Compound, Case, Method, Remark, Mean nearest-neighbor distance of Hf [Å], Shortest nearest-neighbor distance of Hf [Å], Longest nearest-neighbor distance of Hf [Å], Displacement of Hf from the lattice site [Å], Mean nearest-neighbor distance of the replaced atom in the undoped host [Å]
Hf-doped MgZnO2 (Pmc2₁) with 3.12% of the Mg sites replaced by Hf (6.6×10²⁰ cm⁻³), "ordered alloy, periodic array of neutral dopants, at the undoped r2SCAN lattice, site symmetry m", r2SCAN, not checked against measurements, 1.962, 1.959, 1.965, 0.09, 1.964